{"formula": "Ta₂Be", "sg": "I4/mcm, No. 140", "xc": "DFT-r2SCAN", "formation energy [eV per atom]": -0.2}
{"formula": "calcium magnesium orthosilicate olivine", "experiment": "formation enthalpy = -528.7 kcal/mol (monticellite, single crystal, 298 K)", "xc": "DFT-r2SCAN", "formation energy [eV per atom]": -3.2}
{"formula": "CsLi2Bi", "sg": "Pmmn", "xc": "r²SCAN+rVV10", "formation energy [eV per atom]": -0.6}
{"formula": "Hf2TcZn", "sg": "Fm-3m", "xc": "DFT-r2SCAN", "formation energy [eV per atom]": -0.4}
{"formula": "Ba2Sc2O5", "sg": "Ima2", "xc": "DFT-r2SCAN", "formation energy [eV per atom]": -3.4}
{"formula": "Ho₃Pd₄Ge₄", "sg": "Immm, No. 71", "xc": "DFT-r2SCAN", "formation energy [eV per atom]": -1.0}
{"formula": "AgBSe2", "sg": "I-42d", "xc": "HSE06+D3", "formation energy [eV per atom]": -0.2}
{"formula": "rock-salt strontia", "experiment": "formation enthalpy = -592 kJ/mol, or -3.07 eV/atom (298 K)", "xc": "SCAN", "formation energy [eV per atom]": -3.0}
{"formula": "YCuSn₂", "sg": "P4/nmm, No. 129", "xc": "DFT-r2SCAN", "formation energy [eV per atom]": -0.5}
{"formula": "alpha-tin", "experiment": "formation enthalpy = -2.1 kJ/mol (grey, relative to white Sn)", "xc": "DFT-r2SCAN", "formation energy [eV per atom]": 0.0}
{"formula": "NdFeAl4", "sg": "Pmma", "xc": "DFT-r2SCAN", "formation energy [eV per atom]": -0.4}
{"formula": "Pd₆Zn₂B", "sg": "Fm-3m, No. 225", "xc": "DFT-r2SCAN", "formation energy [eV per atom]": -0.4}